Relaxed structures from a DFT study of an ordered monolayer of the aminosilane C16H21NSi (O-H* + R-SiMe2(NMe2) → O-SiMe2R* + HNMe2, R = biphenyl-4-yl) on 4H-SiC(0001), with one OH on each top Si atom

They can include metastable forms, forms that only their symmetry keeps from distorting, and reference structures, such as a clean host or a free molecule. Many lattices were held, and may come from another functional. Learned potentials proposed many of the starting structures, and made any amorphous part.

A slab (60 C, 44 H, 8 O and 34 Si atoms), relaxed in rev-vdW-DF2 with the first 24 atoms held:
146
Lattice="-5.3259 9.2248 0 -5.3259 -3.0749 0 0 0 42" pbc="T T F"
H -2.663 -1.537 1
H -5.326 0 1
H 0 0 1
H -2.663 1.538 1
H -5.326 3.075 1
H -7.989 4.613 1
H -2.663 4.613 1
H -5.326 6.15 1
C -2.663 -1.537 2.098
C -5.326 0 2.098
C 0 0 2.098
C -2.663 1.537 2.098
C -5.326 3.075 2.098
C -7.989 4.612 2.098
C -2.663 4.612 2.098
C -5.326 6.15 2.098
Si -4.438 -1.537 2.729
Si -1.775 0 2.729
Si -4.438 1.537 2.729
Si -7.101 3.075 2.729
Si -1.775 3.075 2.729
Si -4.438 4.612 2.729
Si -7.101 6.15 2.729
Si -4.438 7.687 2.729
C -4.437 -1.539 4.623
C -1.773 0.002 4.625
C -4.438 1.536 4.628
C -7.101 3.076 4.624
C -1.776 3.076 4.624
C -4.438 4.609 4.625
C -7.103 6.151 4.623
C -4.438 7.686 4.628
Si -5.325 -3.074 5.262
Si -2.662 -1.534 5.258
Si -5.327 -0.004 5.257
Si -7.988 1.54 5.258
Si -2.661 1.538 5.262
Si -5.328 3.074 5.264
Si -7.987 4.613 5.262
Si -5.328 6.145 5.255
C -2.66 -1.528 7.148
C -5.328 -0.009 7.143
C -7.987 1.544 7.148
C -5.331 6.141 7.141
C -2.66 1.541 7.156
C -5.329 3.071 7.161
C -7.986 4.613 7.156
C -10.649 6.15 7.157
Si -6.211 -1.537 7.807
Si -3.562 0.009 7.791
Si -6.21 1.519 7.792
Si -3.548 3.084 7.782
Si -6.211 4.613 7.809
Si -8.867 6.158 7.783
Si -3.565 6.154 7.786
Si -6.207 7.677 7.783
C -6.206 -1.546 9.727
C -3.567 0.024 9.685
C -6.207 1.501 9.691
C -3.542 3.099 9.674
C -6.207 4.605 9.735
C -8.849 6.174 9.68
C -3.578 6.166 9.675
C -6.196 7.671 9.672
Si -2.637 -1.492 10.262
Si -7.989 1.572 10.269
Si -2.665 1.56 10.303
Si -5.311 3.043 10.272
Si -7.994 4.616 10.29
Si -10.621 6.129 10.266
Si -5.315 -0.025 10.405
Si -5.335 6.151 10.4
O -2.48 -1.313 11.905
O -7.925 1.745 11.926
O -5.199 2.857 11.924
O -10.442 6.004 11.915
O -2.671 1.674 11.958
O -8.028 4.543 11.961
O -5.182 -0.106 12.077
O -5.32 6.201 12.06
H -8.239 2.642 12.202
H -3.24 -0.856 12.324
H -3.517 2.071 12.281
H -6.004 2.419 12.285
H -8.854 4.967 12.305
H -5.954 8.81 12.354
Si -5.552 -0.33 13.724
H -1.591 0.671 13.678
Si -5.679 6.096 13.711
H -8.203 6.17 13.685
H -4.393 4.018 13.829
H -2.517 3.742 13.929
H -6.135 3.694 14.024
H -5.223 -2.754 14.199
C -0.724 1.036 14.24
H -6.552 1.88 14.174
C -6.85 0.839 14.345
C -5.32 4.372 14.29
C -7.378 6.594 14.259
H -7.495 7.682 14.282
H -8.113 2.867 14.518
H -4.239 2.253 14.601
C -4.195 0.126 14.984
C -4.583 7.04 14.962
C -8.6 3.534 15.226
H -1.032 1.132 15.294
C -3.913 1.469 15.284
H -7.456 6.229 15.297
H -6.872 0.701 15.438
H -5.201 4.383 15.384
H -4.054 -1.869 15.827
H -6.217 8.149 15.872
C -3.817 -0.814 15.96
C -5.182 7.822 15.969
C -7.916 3.874 16.391
C -3.271 1.851 16.46
H -6.916 3.467 16.562
H -3.126 2.915 16.667
C -3.119 -0.453 17.112
C -9.82 5.14 17.115
C -8.499 4.724 17.349
C -2.815 0.892 17.383
H -6.471 -0.042 17.638
H -5.806 5.098 17.564
H -2.794 -1.239 17.8
H -10.323 5.797 17.832
C -6.528 -0.651 18.545
C -7.744 5.186 18.535
C -6.343 5.32 18.489
C -2.017 1.276 18.568
H -4.541 5.883 19.527
C -5.749 -0.297 19.645
H -5.118 0.594 19.595
C -5.627 5.778 19.594
C -2.01 0.485 19.733
C -8.404 5.545 19.726
H -2.63 -0.414 19.784
H -9.491 5.454 19.794
C -5.76 -1.088 20.796
C -1.228 0.838 20.832
C -7.687 6.007 20.829
C -6.295 6.122 20.771
H -5.733 6.484 21.636
H -5.147 -0.811 21.658
H -1.243 0.208 21.726
H -8.222 6.276 21.744

A slab (60 C, 44 H, 8 O and 34 Si atoms), relaxed in rev-vdW-DF2 with the first 24 atoms held:
146
Lattice="-5.3259 9.2248 0 -5.3259 -3.0749 0 0 0 42" pbc="T T F"
H -2.663 -1.537 1
H -5.326 0 1
H 0 0 1
H -2.663 1.538 1
H -5.326 3.075 1
H -7.989 4.613 1
H -2.663 4.613 1
H -5.326 6.15 1
C -2.663 -1.537 2.098
C -5.326 0 2.098
C 0 0 2.098
C -2.663 1.537 2.098
C -5.326 3.075 2.098
C -7.989 4.612 2.098
C -2.663 4.612 2.098
C -5.326 6.15 2.098
Si -4.438 -1.537 2.729
Si -1.775 0 2.729
Si -4.438 1.537 2.729
Si -7.101 3.075 2.729
Si -1.775 3.075 2.729
Si -4.438 4.612 2.729
Si -7.101 6.15 2.729
Si -4.438 7.687 2.729
C -4.437 -1.539 4.623
C -1.774 0.002 4.624
C -4.438 1.537 4.628
C -7.101 3.076 4.624
C -1.776 3.076 4.624
C -4.438 4.609 4.625
C -7.103 6.151 4.624
C -4.438 7.686 4.628
Si -5.325 -3.074 5.262
Si -2.662 -1.534 5.258
Si -5.327 -0.003 5.256
Si -7.988 1.54 5.259
Si -2.661 1.538 5.262
Si -5.328 3.074 5.265
Si -7.987 4.613 5.262
Si -5.328 6.145 5.256
C -2.661 -1.528 7.148
C -5.328 -0.008 7.143
C -7.988 1.544 7.149
C -5.331 6.141 7.142
C -2.66 1.541 7.155
C -5.33 3.071 7.162
C -7.986 4.613 7.157
C -10.649 6.15 7.156
Si -6.211 -1.537 7.804
Si -3.562 0.009 7.79
Si -6.211 1.518 7.793
Si -3.548 3.083 7.783
Si -6.212 4.612 7.81
Si -8.867 6.158 7.783
Si -3.566 6.154 7.788
Si -6.207 7.678 7.782
C -6.205 -1.547 9.722
C -3.567 0.024 9.683
C -6.208 1.499 9.692
C -3.542 3.097 9.675
C -6.207 4.604 9.737
C -8.849 6.175 9.681
C -3.58 6.167 9.678
C -6.196 7.673 9.67
Si -2.636 -1.491 10.262
Si -7.99 1.571 10.27
Si -2.662 1.559 10.302
Si -5.31 3.041 10.272
Si -7.995 4.617 10.293
Si -10.621 6.131 10.268
Si -5.314 -0.028 10.402
Si -5.339 6.154 10.399
O -2.475 -1.308 11.904
O -7.931 1.74 11.928
O -5.194 2.846 11.923
O -10.445 6.015 11.918
O -2.654 1.667 11.957
O -8.029 4.548 11.964
O -5.179 -0.123 12.072
O -5.339 6.218 12.058
H -8.246 2.636 12.204
H -3.234 -0.846 12.323
H -3.497 2.062 12.287
H -5.999 2.404 12.283
H -8.855 4.971 12.309
H -5.959 8.821 12.356
Si -5.539 -0.351 13.72
H -1.565 0.641 13.728
Si -5.72 6.114 13.705
H -8.246 6.21 13.689
H -4.417 4.066 13.826
H -2.516 3.701 13.939
H -6.158 3.697 13.97
H -6.562 1.855 14.154
H -5.196 -2.768 14.259
C -6.844 0.813 14.34
C -0.697 1.023 14.279
H -4.286 2.242 14.347
C -5.366 4.388 14.266
C -7.416 6.617 14.269
H -7.526 7.705 14.318
H -8.151 2.855 14.418
C -4.182 0.176 14.951
C -4.597 7.024 14.955
C -3.977 1.552 15.129
C -8.613 3.496 15.166
H -1.012 1.147 15.33
H -7.493 6.227 15.299
H -6.848 0.684 15.435
H -5.271 4.386 15.362
H -3.97 -1.733 15.967
C -3.798 -0.656 16.021
C -5.165 7.767 16.01
H -6.2 8.106 15.954
C -3.469 2.083 16.311
C -7.895 3.774 16.326
H -3.38 3.167 16.433
H -6.899 3.343 16.456
C -3.208 -0.143 17.181
C -9.767 5.021 17.155
C -8.443 4.585 17.335
C -3.058 1.241 17.352
H -5.745 4.921 17.483
H -10.247 5.629 17.926
H -5.763 -1.583 18.004
H -2.9 -0.826 17.982
C -6.25 5.11 18.433
C -7.65 4.987 18.518
C -2.486 1.847 18.585
C -6.423 -1.166 18.768
H -4.408 2.41 19.398
H -4.409 5.61 19.433
C -3.324 2.439 19.541
C -5.494 5.516 19.532
C -8.266 5.293 19.747
H -9.35 5.193 19.85
C -5.879 -0.528 19.885
H -4.794 -0.469 20.002
C -2.78 3.075 20.66
C -6.12 5.816 20.743
C -6.721 0.055 20.834
C -7.51 5.704 20.844
H -3.446 3.539 21.392
H -5.529 6.141 21.603
H -6.297 0.566 21.702
H -8.012 5.934 21.787

A slab (60 C, 44 H, 8 O and 34 Si atoms), relaxed in rev-vdW-DF2 with the first 24 atoms held:
146
Lattice="-5.3259 9.2248 0 -5.3259 -3.0749 0 0 0 42" pbc="T T F"
H -2.663 -1.537 1
H -5.326 0 1
H 0 0 1
H -2.663 1.538 1
H -5.326 3.075 1
H -7.989 4.613 1
H -2.663 4.613 1
H -5.326 6.15 1
C -2.663 -1.537 2.098
C -5.326 0 2.098
C 0 0 2.098
C -2.663 1.537 2.098
C -5.326 3.075 2.098
C -7.989 4.612 2.098
C -2.663 4.612 2.098
C -5.326 6.15 2.098
Si -4.438 -1.537 2.729
Si -1.775 0 2.729
Si -4.438 1.537 2.729
Si -7.101 3.075 2.729
Si -1.775 3.075 2.729
Si -4.438 4.612 2.729
Si -7.101 6.15 2.729
Si -4.438 7.687 2.729
C -4.436 -1.539 4.623
C -1.773 0 4.624
C -4.439 1.536 4.627
C -7.103 3.076 4.623
C -1.777 3.076 4.624
C -9.763 4.612 4.629
C -4.439 4.61 4.624
C -7.101 6.15 4.626
Si -5.324 -3.074 5.264
Si -2.662 -1.535 5.26
Si -5.327 -0.004 5.255
Si -7.99 1.541 5.258
Si -2.661 1.536 5.259
Si -5.33 3.075 5.26
Si -7.987 4.612 5.265
Si -5.325 6.147 5.258
C -5.328 -0.009 7.142
C -7.99 1.544 7.147
C -5.325 6.145 7.146
C -5.322 -3.073 7.159
C -2.66 -1.53 7.151
C -2.661 1.537 7.151
C -5.334 3.072 7.152
C -7.985 4.613 7.161
Si -6.213 -1.536 7.805
Si -3.563 0.007 7.79
Si -6.212 1.519 7.785
Si -3.554 3.078 7.768
Si -6.209 4.617 7.807
Si -8.867 6.156 7.791
Si -3.559 6.154 7.8
Si -6.205 7.679 7.786
C -3.554 3.083 9.649
C -3.57 0.018 9.69
C -6.213 1.501 9.68
C -0.884 1.53 9.728
C -6.198 4.613 9.725
C -8.847 6.168 9.689
C -3.564 6.162 9.706
C -6.193 7.674 9.672
Si -2.633 -1.5 10.266
Si -2.67 1.557 10.287
Si -5.32 3.045 10.255
Si -7.974 4.615 10.315
Si -2.671 4.621 10.261
Si -10.619 6.13 10.279
Si -5.32 -0.023 10.398
Si -5.328 6.157 10.403
O -2.468 -1.297 11.905
O -7.964 1.569 11.925
O -5.226 2.856 11.91
O -10.469 6.036 11.925
O -2.699 1.719 11.958
O -7.869 4.568 11.967
O -5.205 -0.109 12.081
O -5.326 6.252 12.054
H -3.263 -0.933 12.347
H -3.628 1.879 12.263
H -6.101 2.599 12.284
H -2.528 3.734 12.283
H -5.986 8.824 12.343
H -8.737 4.634 12.42
H -8.227 6.223 13.649
Si -5.533 -0.35 13.736
H -1.572 0.654 13.739
Si -5.71 6.123 13.688
H -4.399 4.089 13.777
H -6.129 3.701 14.003
H -6.605 1.855 14.164
H -2.546 3.67 14.154
H -5.204 -2.772 14.253
C -0.698 1.026 14.289
H -8.134 2.943 14.295
C -5.331 4.402 14.257
C -7.408 6.617 14.254
H -7.509 7.706 14.316
C -6.83 0.812 14.405
H -4.306 2.254 14.378
C -4.583 7.039 14.926
C -4.168 0.18 14.953
C -3.977 1.556 15.146
C -8.586 3.529 15.094
H -1.005 1.145 15.342
H -5.19 4.411 15.347
H -7.5 6.214 15.277
H -6.736 0.715 15.5
H -3.941 -1.74 15.946
C -3.774 -0.663 16.01
C -5.146 7.743 16.009
H -6.185 8.072 15.975
C -3.462 2.077 16.329
C -7.86 3.773 16.258
H -6.855 3.356 16.362
H -3.377 3.159 16.465
C -3.177 -0.158 17.171
C -9.736 4.969 17.154
C -8.408 4.536 17.303
C -3.034 1.224 17.355
H -5.714 4.907 17.44
H -5.735 -1.668 18.004
H -2.858 -0.848 17.961
H -10.21 5.549 17.951
C -6.212 5.047 18.403
C -7.609 4.899 18.495
C -2.447 1.818 18.586
C -6.383 -1.232 18.769
H -4.354 2.429 19.402
H -4.369 5.532 19.405
C -3.269 2.432 19.543
C -5.451 5.419 19.51
C -8.217 5.145 19.741
H -9.298 5.026 19.849
C -5.822 -0.608 19.885
H -4.735 -0.577 20.001
C -2.708 3.051 20.662
C -6.07 5.657 20.739
C -6.648 -0.004 20.835
C -7.457 5.521 20.847
H -3.361 3.529 21.397
H -5.475 5.954 21.606
H -6.21 0.493 21.704
H -7.952 5.704 21.804

A slab (34 C, 24 H, 5 O and 21 Si atoms), relaxed in rev-vdW-DF2 with the first 15 atoms held:
84
Lattice="-5.3259 -6.1498 0 2.663 -4.6124 0 0 0 42" pbc="T T F"
H -2.663 -7.687 1
H 0 -6.149 1
H -2.663 -4.612 1
H 0 -3.075 1
H 0 0 1
C -2.663 -7.687 2.098
C 0 -6.15 2.098
C -2.663 -4.612 2.098
C 0 -3.075 2.098
C 0 0 2.098
Si -1.775 -9.225 2.729
Si -1.775 -6.15 2.729
Si 0.888 -4.612 2.729
Si -1.775 -3.075 2.729
Si 0.888 -1.538 2.729
C -1.775 -9.221 4.625
C -4.435 -7.69 4.624
C -1.778 -6.147 4.624
C 0.889 -4.617 4.624
C -1.778 -3.075 4.624
Si -2.66 -7.683 5.265
Si -5.32 -6.151 5.254
Si -0.006 -6.152 5.262
Si -2.664 -4.61 5.264
Si -0.002 -3.08 5.253
C -5.317 -6.15 7.138
C -0.005 -3.083 7.139
C -2.658 -7.68 7.161
C -0.009 -6.153 7.156
C -2.664 -4.609 7.159
Si -0.884 -7.696 7.82
Si -3.545 -6.139 7.809
Si -0.896 -4.615 7.803
Si 1.775 -3.077 7.764
Si -0.888 -1.537 7.759
C 1.779 -3.082 9.64
C -0.883 -1.538 9.634
C -0.879 -7.7 9.749
C -3.539 -6.134 9.723
C -0.893 -4.617 9.72
Si 0.017 -3.063 10.246
Si -2.674 -7.703 10.298
Si 0.03 -6.15 10.284
Si -0.002 -0.003 10.272
Si -2.648 -4.618 10.438
O -2.704 -7.765 11.948
O 0.287 -6.16 11.945
O 0.14 -2.965 11.908
O -0.003 -0.038 11.923
O -2.532 -4.599 12.103
H -3.583 -8.079 12.272
H 1.779 -4.839 12.312
H -0.677 -2.6 12.32
H -0.485 -6.326 12.525
H -1.68 -7.282 13.726
Si -2.594 -4.903 13.762
H 0.211 -3.753 13.913
H -2.431 -9.215 13.962
H -4.581 -6.277 14.215
C -1.554 -6.354 14.292
H -0.492 -6.095 14.402
C -4.319 -5.228 14.416
C -0.348 -3.34 14.754
C -1.713 -3.643 14.907
H -1.902 -6.541 15.323
H -3.953 -8.398 15.421
H -4.323 -5.093 15.51
C 0.332 -2.501 15.634
C -2.299 -3.201 16.11
H -0.661 -8.099 16.355
C -0.304 -1.961 16.764
C -1.62 -2.387 17.014
H -2.945 -7.811 17.165
C 0.38 -0.977 17.631
C -3.541 -7.072 17.705
H 0.536 -6.686 17.931
H 1.22 -4.623 18.295
C 2.31 -4.645 18.373
C -2.896 -6.112 18.482
H -1.803 -6.086 18.512
C -2.371 -9.849 19.17
C -3.639 -5.192 19.224
H -2.964 -9.121 19.729
H -3.134 -4.439 19.835

A slab (34 C, 24 H, 5 O and 21 Si atoms), relaxed in rev-vdW-DF2 with the first 15 atoms held:
84
Lattice="-5.3259 -6.1498 0 2.663 -4.6124 0 0 0 42" pbc="T T F"
H -2.663 -7.687 1
H 0 -6.149 1
H -2.663 -4.612 1
H 0 -3.075 1
H 0 0 1
C -2.663 -7.687 2.098
C 0 -6.15 2.098
C -2.663 -4.612 2.098
C 0 -3.075 2.098
C 0 0 2.098
Si -1.775 -9.225 2.729
Si -1.775 -6.15 2.729
Si 0.888 -4.612 2.729
Si -1.775 -3.075 2.729
Si 0.888 -1.538 2.729
C -1.773 -9.228 4.626
C -1.773 -6.152 4.624
C 0.887 -4.61 4.624
C -1.775 -3.073 4.626
C 0.885 -1.538 4.626
Si -2.665 -7.691 5.255
Si 0.002 -6.145 5.262
Si -2.657 -4.615 5.257
Si 2.659 -4.613 5.263
Si -0.002 -3.076 5.263
C -2.667 -7.693 7.141
C -2.653 -4.614 7.147
C 0.004 -6.142 7.155
C 2.655 -4.614 7.158
C -0.002 -3.077 7.157
Si -0.886 -7.686 7.762
Si -3.551 -6.151 7.77
Si -0.881 -4.607 7.816
Si 1.764 -3.074 7.803
Si -0.884 -1.549 7.807
C -0.887 -7.685 9.634
C -3.552 -6.152 9.657
C -0.88 -4.602 9.75
C 1.762 -3.073 9.715
C -0.885 -1.554 9.714
Si -2.653 -7.683 10.265
Si -5.319 -6.155 10.277
Si -0.007 -6.167 10.302
Si -2.68 -4.609 10.262
Si 0.006 -3.065 10.438
O -2.566 -7.722 11.924
O -5.216 -6.142 11.93
O -2.75 -4.589 11.928
O -0.035 -6.189 11.972
O -0.019 -3.051 12.104
H -2.411 -6.846 12.334
H -3.672 -4.468 12.262
H 0.18 -7.072 12.352
H 1.957 -4.885 12.392
H -4.041 -6.838 13.823
Si 0.279 -3.029 13.771
H -2.085 -4.92 13.906
H 0.721 -5.479 14.062
H 2.24 -4.522 14.246
H -2.908 -8.117 14.31
C -3.952 -7.775 14.38
C 1.158 -4.533 14.401
C -2.193 -4.225 14.737
C -1.268 -3.176 14.883
H -4.152 -7.592 15.449
H -3.989 -5.184 15.411
H 0.991 -4.481 15.488
C -3.265 -4.393 15.614
C -1.375 -2.434 16.077
H -0.624 -1.683 16.324
C -0.779 -8.164 16.724
C 0.237 -7.224 16.973
H -2.416 -10.323 17.109
C -2.749 -9.433 17.646
C -1.985 -8.253 17.577
H 0.204 -6.615 17.88
H -1.896 -6.19 18.238
C -2.433 -7.139 18.312
H 0.833 -4.274 18.437
C 1.414 -3.347 18.411
C -3.584 -7.209 19.097
C 0.991 -2.236 19.146
H -3.913 -6.327 19.65
H 0.079 -2.285 19.745

A slab (34 C, 24 H, 5 O and 21 Si atoms), relaxed in rev-vdW-DF2 with the first 15 atoms held:
84
Lattice="-5.3259 -6.1498 0 2.663 -4.6124 0 0 0 42" pbc="T T F"
H -2.663 -7.687 1
H 0 -6.149 1
H -2.663 -4.612 1
H 0 -3.075 1
H 0 0 1
C -2.663 -7.687 2.098
C 0 -6.15 2.098
C -2.663 -4.612 2.098
C 0 -3.075 2.098
C 0 0 2.098
Si -1.775 -9.225 2.729
Si -1.775 -6.15 2.729
Si 0.888 -4.612 2.729
Si -1.775 -3.075 2.729
Si 0.888 -1.538 2.729
C -1.772 -9.228 4.625
C -1.775 -6.146 4.625
C 0.885 -4.613 4.624
C -1.778 -3.072 4.624
C 0.889 -1.542 4.625
Si -2.657 -7.688 5.253
Si -0.002 -6.148 5.265
Si -2.659 -4.608 5.266
Si -0.007 -3.078 5.262
Si -0.002 -0.005 5.252
C -2.654 -7.686 7.138
C -0.005 -0.007 7.137
C -0.002 -6.149 7.162
C -2.656 -4.605 7.164
C -0.011 -3.08 7.156
Si -0.884 -7.679 7.813
Si -3.552 -6.149 7.762
Si -0.882 -4.625 7.827
Si 1.773 -3.072 7.755
Si -0.896 -1.541 7.801
C -3.551 -9.22 9.626
C -3.549 -6.151 9.636
C -0.88 -7.678 9.73
C -0.89 -1.54 9.715
C -0.873 -4.633 9.765
Si -2.649 -10.741 10.234
Si -2.674 -7.684 10.269
Si -2.671 -4.632 10.31
Si 0.028 -3.073 10.279
Si 0.026 -6.178 10.451
O -2.565 -10.583 11.892
O -2.737 -7.676 11.919
O 0.292 -3.065 11.944
O -2.666 -4.707 11.96
O 0.214 -6.289 12.106
H -3.618 -7.93 12.274
H -3.528 -5.031 12.311
H 1.94 -4.02 12.253
H -0.49 -3.1 12.531
H 0.22 -0.596 13.649
H -1.514 -4.321 13.72
Si -0.028 -6.321 13.788
H -2.106 -7.667 13.925
C -0.695 -4.685 14.346
H -3.389 -4.089 14.335
C -1.137 -7.689 14.429
H 0.119 -3.947 14.396
C 0.044 -1.008 14.638
C -1.135 -1.721 14.901
H -3.39 -6.419 15.332
H -1.064 -4.795 15.38
H -1.307 -7.497 15.501
C -4.292 -6.974 15.599
C -1.275 -2.217 16.216
H -2.183 -2.748 16.515
C -4.405 -7.535 16.877
C -0.269 -2.074 17.172
H -2.748 -5.413 17.286
C -3.275 -7.443 17.825
C -2.476 -6.286 17.886
H -0.419 -2.494 18.172
C -2.923 -8.539 18.632
H 1.824 -3.314 18.562
C -1.357 -6.231 18.717
H -0.745 -5.325 18.741
C -1.806 -8.483 19.466
C -1.017 -7.33 19.51
H -1.533 -9.356 20.064
H -0.136 -7.293 20.155

A slab (38 C, 26 H, 6 O and 25 Si atoms), relaxed in rev-vdW-DF2 with the first 18 atoms held:
95
Lattice="-5.3259 6.1498 0 -5.3259 -3.0749 0 0 0 42" pbc="T T F"
H -2.663 -1.537 1
H -5.326 0 1
H 0 0 1
H -7.989 1.538 1
H -2.663 1.538 1
H -5.326 3.075 1
C -2.663 -1.538 2.098
C -5.326 0 2.098
C 0 0 2.098
C -7.989 1.537 2.098
C -2.663 1.537 2.098
C -5.326 3.075 2.098
Si -4.438 -1.538 2.729
Si -7.101 0 2.729
Si -1.775 0 2.729
Si -4.438 1.537 2.729
Si -7.101 3.075 2.729
Si -4.438 4.612 2.729
C -4.439 -1.537 4.626
C -7.101 0 4.627
C -1.774 -0.002 4.625
C -4.438 1.539 4.623
C -7.102 3.076 4.622
C -4.438 4.613 4.624
Si -2.664 -1.538 5.261
Si -5.324 0.002 5.26
Si -7.989 1.54 5.259
Si -2.663 1.533 5.258
Si -5.328 3.077 5.255
Si -5.324 6.149 5.264
C -7.988 1.541 7.15
C -2.663 1.528 7.149
C -5.328 3.078 7.142
C -5.321 0.004 7.152
C -7.99 4.608 7.153
C -5.324 6.148 7.158
Si -6.211 -1.532 7.783
Si -3.547 -0.013 7.804
Si -6.211 1.542 7.786
Si -8.874 3.077 7.807
Si -3.551 3.072 7.768
Si -6.22 4.61 7.797
C -6.205 -1.522 9.673
C -3.54 -0.021 9.719
C -6.205 1.552 9.688
C -8.872 3.075 9.721
C -3.544 3.068 9.65
C -6.221 4.61 9.696
Si -5.317 0.013 10.31
Si -0.007 0.007 10.297
Si -7.981 1.523 10.28
Si -2.649 1.537 10.265
Si -5.301 3.088 10.286
Si -7.975 4.597 10.4
O -0.046 0.037 11.947
O -7.921 1.419 11.944
O -2.529 1.528 11.927
O -5.054 3.117 11.944
O -5.256 0.095 11.978
O -7.88 4.551 12.054
H -0.814 0.549 12.287
H -8.749 0.995 12.285
H -6.1 0.436 12.357
H -3.383 1.346 12.376
H -5.802 3.321 12.545
Si -7.985 4.614 13.724
H -5.089 -1.51 14.094
H -7.487 1.612 14.053
H -9.81 2.959 14.082
H -1.656 0.795 14.183
H -3.438 0.754 14.282
C -4.266 -2.169 14.406
C -2.516 0.18 14.468
C -6.688 3.541 14.628
C -6.777 2.136 14.692
H -4.178 -2.139 15.507
H -6.066 0.29 15.51
C -5.975 1.379 15.544
C -5.779 4.139 15.523
H -2.468 0.023 15.559
H -5.701 5.225 15.572
C -5.053 1.987 16.416
C -4.985 3.391 16.391
H -4.317 3.921 17.075
H -5.419 -0.6 17.22
C -4.182 1.178 17.301
C -4.494 -0.162 17.599
H -2.691 2.726 17.597
C -2.985 1.699 17.827
C -3.637 -0.955 18.36
H -3.898 -1.999 18.555
C -2.136 0.912 18.606
C -2.449 -0.424 18.866
H -1.215 1.344 19.003
H -7.099 5.104 19.457

A slab (38 C, 26 H, 6 O and 25 Si atoms), relaxed in rev-vdW-DF2 with the first 18 atoms held:
95
Lattice="-5.3259 6.1498 0 -5.3259 -3.0749 0 0 0 42" pbc="T T F"
H -2.663 -1.537 1
H -5.326 0 1
H 0 0 1
H -7.989 1.538 1
H -2.663 1.538 1
H -5.326 3.075 1
C -2.663 -1.538 2.098
C -5.326 0 2.098
C 0 0 2.098
C -7.989 1.537 2.098
C -2.663 1.537 2.098
C -5.326 3.075 2.098
Si -4.438 -1.538 2.729
Si -7.101 0 2.729
Si -1.775 0 2.729
Si -4.438 1.537 2.729
Si -7.101 3.075 2.729
Si -4.438 4.612 2.729
C -4.439 -1.538 4.626
C -7.1 0 4.629
C -1.774 0.001 4.624
C -4.438 1.537 4.625
C -7.103 3.078 4.622
C -4.438 4.612 4.623
Si -2.664 -1.534 5.259
Si -5.323 0 5.263
Si -7.989 1.541 5.257
Si -2.664 1.535 5.261
Si -5.329 3.075 5.256
Si -5.325 6.147 5.261
C -7.989 1.545 7.145
C -5.331 3.072 7.143
C -2.663 -1.531 7.15
C -5.32 -0.003 7.158
C -2.664 1.534 7.154
C -5.324 6.143 7.155
Si -6.211 -1.542 7.786
Si -3.547 -0.003 7.816
Si -6.214 1.532 7.787
Si -8.871 3.088 7.792
Si -3.554 3.08 7.77
Si -6.22 4.604 7.795
C -6.203 -1.552 9.679
C -3.538 0 9.745
C -6.213 1.521 9.686
C -8.865 3.1 9.693
C -3.55 3.085 9.651
C -6.22 4.589 9.698
Si -5.324 -0.016 10.326
Si -7.989 1.546 10.275
Si -2.646 1.565 10.282
Si -5.308 3.049 10.289
Si -5.315 6.127 10.268
Si -7.973 4.614 10.402
O -7.989 1.61 11.94
O -2.523 1.724 11.935
O -10.525 2.938 11.926
O -5.115 2.968 11.949
O -5.34 -0.05 11.986
O -7.834 4.619 12.066
H -6.199 -0.421 12.308
H -8.865 1.933 12.264
H -3.337 2.122 12.326
H -5.99 5.6 12.333
H -5.845 2.557 12.459
Si -2.733 -1.496 13.744
H -5.197 -1.689 13.991
H -7.332 1.67 13.97
H -3.578 0.78 14.092
H -1.797 0.839 14.098
H -9.755 2.866 14.255
C -4.322 -2.203 14.405
C -2.667 0.248 14.404
C -6.714 2.23 14.674
C -6.753 3.64 14.691
H -5.872 0.414 15.438
H -4.275 -2.019 15.495
H -2.678 0.183 15.504
C -5.891 1.504 15.531
C -5.951 4.269 15.663
H -5.978 5.354 15.77
C -5.072 2.145 16.478
C -5.131 3.547 16.53
H -5.375 -0.438 17.291
H -4.544 4.091 17.276
C -4.18 1.366 17.367
H -2.735 2.957 17.649
C -4.461 0.022 17.674
C -3.001 1.925 17.893
C -3.592 -0.74 18.452
H -3.827 -1.788 18.659
C -2.141 1.169 18.69
C -2.425 -0.17 18.965
H -6.561 -1.446 19.091
H -1.741 -0.766 19.573
